Formula; Case; Theory; Remark; Result
Pca2_1 HfO₂ (011) slab in vacuum (6 cation layers); polarized along c, with F⁻ adsorbates on the positive surface and fluorine substituted for oxygen on the negative, each at a coverage of 1 per 37 Å²; r2SCAN+rVV10; not checked against measurements; "distance between cation planes 1 and 2, counting from the positively polarised side 1.386 Å; distance between cation planes 2 and 3, counting from the positively polarised side 1.974 Å; distance between cation planes 3 and 4, counting from the positively polarised side 1.709 Å; distance between cation planes 4 and 5, counting from the positively polarised side 1.881 Å; distance between cation planes 5 and 6, counting from the positively polarised side 1.593 Å"
a free-standing (101) film of 12 cation layers cut from non-polar orthorhombic (Pbcn) ZrO2; indexed on a 5.0 × 5.6 × 5.2 Å cell, bare; r2SCAN+rVV10; "not checked against measurements; the Pbcn crystal isn't quite a minimum; the film left that phase as it relaxed, and what it became depends on the search"; "distance between cation planes 1 and 2, counting inward from the surface (average of top and bottom faces) 0.964 Å; distance between cation planes 2 and 3, counting inward from the surface (average of top and bottom faces) 2.587 Å; distance between cation planes 3 and 4, counting inward from the surface (average of top and bottom faces) 1.105 Å; distance between cation planes 4 and 5, counting inward from the surface (average of top and bottom faces) 2.490 Å; distance between cation planes 5 and 6, counting inward from the surface (average of top and bottom faces) 1.147 Å; distance between cation planes 6 and 7, counting inward from the surface (average of top and bottom faces) 2.473 Å"
a free-standing (100) film of 6 cation layers cut from antipolar orthorhombic (Pbca) Hf0.5Zr0.5O2; indexed on a 10.0 × 5.2 × 5.1 Å cell, Hf and Zr in alternate planes, with 1 × (O replaced by NH) on each face per 27 Å² cell; r2SCAN+rVV10; not checked against measurements; "distance between cation planes 1 and 2, counting inward from the surface (average of top and bottom faces) 2.530 Å; distance between cation planes 2 and 3, counting inward from the surface (average of top and bottom faces) 2.692 Å; distance between cation planes 3 and 4, counting inward from the surface (average of top and bottom faces) 2.322 Å"